DFT results

formula; case; functional; remark; quadrupole coupling C_Q of ¹⁷O [MHz]; field-gradient asymmetry η
a-InGaZnO4 at a low density of 5.53 g/cm³; O atom (bonded to 2 Ga and 1 Zn at 1.88 to 1.97 Å), undefected host, quenched structure no. 4; r2SCAN; "such values missed their lab check; a learned potential made the glass"; 5.36; 0.80